Computed values

We ran r2SCAN meta-GGA on the (100) surface of HgCd4O5 [I4/m] (ending in half a plane of HgO over CdO) and found that its mean in-plane tensile surface stress is 1.4 N/m.